Nb2Au2Al (Cmmm) by DFT-r2SCAN → absorption of a small sphere in water (400 to 700 nm) 13 μm²/μm³, absorption of a small sphere in water (700 to 1350 nm) 5.2 μm²/μm³
Y3RuAl3 (C2/m) by DFT-r2SCAN → absorption of a small sphere in water (400 to 700 nm) 20 μm²/μm³, absorption of a small sphere in water (700 to 1350 nm) 5.9 μm²/μm³
Zr6NiSb2 (P-62m) by DFT-r2SCAN → absorption of a small sphere in water (400 to 700 nm) 15 μm²/μm³, absorption of a small sphere in water (700 to 1350 nm) 4.8 μm²/μm³
Cu8GaGe2 (Immm) by DFT-r2SCAN → absorption of a small sphere in water (400 to 700 nm) 23 μm²/μm³, absorption of a small sphere in water (700 to 1350 nm) 2.6 μm²/μm³
Ag2ZnBi (P4/mmm) by DFT-r2SCAN → absorption of a small sphere in water (400 to 700 nm) 10 μm²/μm³, absorption of a small sphere in water (700 to 1350 nm) 2.4 μm²/μm³
Ba3Ag9Zn2 (Immm) by DFT-r2SCAN → absorption of a small sphere in water (400 to 700 nm) 30 μm²/μm³, absorption of a small sphere in water (700 to 1350 nm) 5.3 μm²/μm³
LaPd6In (P4/mmm) by DFT-r2SCAN → absorption of a small sphere in water (400 to 700 nm) 14 μm²/μm³, absorption of a small sphere in water (700 to 1350 nm) 4.0 μm²/μm³
PdSe2 (Pa-3) by DFT-r2SCAN → absorption of a small sphere in water (400 to 700 nm) 20 μm²/μm³, absorption of a small sphere in water (700 to 1350 nm) 9.6 μm²/μm³
V4W4Mo (I4/mmm) by DFT-r2SCAN → absorption of a small sphere in water (400 to 700 nm) 11 μm²/μm³, absorption of a small sphere in water (700 to 1350 nm) 4.1 μm²/μm³
Y5AlSi5 (Cmcm) by DFT-r2SCAN → absorption of a small sphere in water (400 to 700 nm) 13 μm²/μm³, absorption of a small sphere in water (700 to 1350 nm) 6.0 μm²/μm³
Y2Pt3Ge (R-3m) by DFT-r2SCAN → absorption of a small sphere in water (400 to 700 nm) 19 μm²/μm³, absorption of a small sphere in water (700 to 1350 nm) 4.4 μm²/μm³
Pd6Te (R-3m) by DFT-r2SCAN → absorption of a small sphere in water (400 to 700 nm) 19 μm²/μm³, absorption of a small sphere in water (700 to 1350 nm) 4.8 μm²/μm³
Na2Tl7 (P-31m) by DFT-r2SCAN → absorption of a small sphere in water (400 to 700 nm) 13 μm²/μm³, absorption of a small sphere in water (700 to 1350 nm) 2.4 μm²/μm³
TaIr2Cu (I4/mmm) by DFT-r2SCAN → absorption of a small sphere in water (400 to 700 nm) 10 μm²/μm³, absorption of a small sphere in water (700 to 1350 nm) 4.6 μm²/μm³
Zr2Ir4GaSi3 (P-4m2) by DFT-r2SCAN → absorption of a small sphere in water (400 to 700 nm) 11 μm²/μm³, absorption of a small sphere in water (700 to 1350 nm) 6.5 μm²/μm³
In2Ga3Sn2 (P-1) by DFT-r2SCAN → absorption of a small sphere in water (400 to 700 nm) 6.9 μm²/μm³, absorption of a small sphere in water (700 to 1350 nm) 1.8 μm²/μm³
ScAl3Ge3 (R-3) by DFT-r2SCAN → absorption of a small sphere in water (400 to 700 nm) 8.8 μm²/μm³, absorption of a small sphere in water (700 to 1350 nm) 2.8 μm²/μm³
LiFePt6 (Fm-3m) by DFT-r2SCAN → absorption of a small sphere in water (400 to 700 nm) 11 μm²/μm³, absorption of a small sphere in water (700 to 1350 nm) 2.7 μm²/μm³
ScIr4B (P6/mmm) by DFT-r2SCAN → absorption of a small sphere in water (400 to 700 nm) 12 μm²/μm³, absorption of a small sphere in water (700 to 1350 nm) 3.1 μm²/μm³
La2Sc2Sb2P (I4/mmm) by r2SCAN+rVV10 → absorption of a small sphere in water (400 to 700 nm) 13 μm²/μm³, absorption of a small sphere in water (700 to 1350 nm) 10 μm²/μm³
Ti5Al11 (P4mm) by DFT-r2SCAN → absorption of a small sphere in water (400 to 700 nm) 12 μm²/μm³, absorption of a small sphere in water (700 to 1350 nm) 4.2 μm²/μm³
LuNiSn4 (Cmmm) by DFT-r2SCAN → absorption of a small sphere in water (400 to 700 nm) 13 μm²/μm³, absorption of a small sphere in water (700 to 1350 nm) 3.6 μm²/μm³
Hf6IrIn2 (P-62m) by DFT-r2SCAN → absorption of a small sphere in water (400 to 700 nm) 15 μm²/μm³, absorption of a small sphere in water (700 to 1350 nm) 5.9 μm²/μm³
Hf3Fe2Pd (P4/mmm) by DFT-r2SCAN → absorption of a small sphere in water (400 to 700 nm) 14 μm²/μm³, absorption of a small sphere in water (700 to 1350 nm) 6.4 μm²/μm³